DFT results

## amorphous Al2SiO5 network, reaction Al-O + HBr → Al-Br + H-O of one molecule with one Al-O bond, post-reaction configuration for one typical 1.91 Å bond, original first shell of the attacked Al: 6 O, of the leaving O: 3 Al at 95° and 164° to the bond
r2SCAN+rVV10 results
remark: a learned potential made the glass; other bonds change too; the molecule falls apart with no barrier
Bader charge of the attacked Al: 2.51 e
Bader charge of the leaving O: -1.49 e
Bader charge of the molecule's Br: -0.78 e
Bader charge of the transferred H: 0.62 e